First-principles data

[B3LYP-D4/C-PCM] third transition state in the aqueous cleavage of the In-O bond of In(OH)2(H2O)-OSi(OH)3 (a cluster model of a silicate of In) by H2O2 (keeping its O-O bond), 3 further explicit waters, etchant at 1 mol/L, a path on which the metal first binds the new group; at this point: 2 H transfers: In–O_LG distance (LG: leaving group) = 2.200 Å, magnitude of the imaginary wavenumber = 659 cm⁻¹
[B3LYP-D4/C-PCM] fourth transition state in the aqueous cleavage of the In-O bond of In(OH)2(H2O)-OSi(OH)3 (a cluster model of a silicate of In) by H2O2 (keeping its O-O bond), 3 further explicit waters, etchant at 1 mol/L, a path on which the metal first binds the new group; at this point: In-O breaks (remark: a structure keeps a stray imaginary mode): In–O_LG distance (LG: leaving group) = 3.173 Å, magnitude of the imaginary wavenumber = 62 cm⁻¹
[B3LYP-D4/C-PCM] reaction intermediate for cleavage of the In–O bond in InCl₂(H₂O)-OIn(OH)₂(H₂O) (In₂O₃ cluster model) by HF in aqueous solution, 3 further explicit waters, etchant at 1 mol/L, a path on which the metal first binds the new group; at this point: with the bond whole and a new group other than water on the metal: In–O_LG distance (LG: leaving group) = 2.161 Å, In–F bond distance (new bond) = 2.124 Å, ∠(new bond, bond to LG) = 93 deg
[B3LYP-D4/C-PCM] second transition state in the aqueous cleavage of the In-O bond of In(OH)2(H2O)-OIn(OH)2(H2O) (a cluster model of In2O3) by NH2OH (by its O), 3 further explicit waters, etchant at 1 mol/L, a path on which the metal first binds the new group; at this point: In-O forms and In-N breaks: In–O_LG distance (LG: leaving group) = 2.161 Å, magnitude of the imaginary wavenumber = 134 cm⁻¹, incipient In–O bond length = 2.344 Å, angle of the bond being formed to the leaving-group bond = 87 deg